First-principles data

DFT-PBEsol run on Ta₉VMo₆ (P4mm), intermediate pair finished: density of electronic states g(E) within roughly 0.4 eV on either side of the Fermi level = 0.893 states/eV per atom, binding energy Eb of the defect pair (negative for attraction) = -0.028 eV
hybrid DFT (HSE06) run on Pt₄Ni₄Ge₅Si₃ (Cm), neutral vacancy on the germanium sublattice (V_Ge) (site 3 of 4), supercell of 32 atoms finished: density of electronic states g(E) within roughly 0.4 eV on either side of the Fermi level = 0.234 states/eV per atom
MVS run on Yb₂Pd₂In (P4/mbm), neutral ytterbium-on-indium antisite defect (Yb_In), supercell of 40 atoms finished: density of electronic states g(E) within roughly 0.4 eV on either side of the Fermi level = 0.405 states/eV per atom
DFT (LDA) run on Ca₂MnIr₄P₃ (P4̄m2), copper incorporated on the iridium sublattice (Cu_Ir) (site 2 of 3), dopant: Cu, 25% (remark: not the ground state) finished: density of electronic states g(E) within roughly 0.4 eV on either side of the Fermi level = 0.575 states/eV per atom, spin polarization near the Fermi level = 5.81 %, total magnetic moment per cell = 1.39 Bohr magnetons, largest local spin magnetic moment μ_spin = 1.694 Bohr magnetons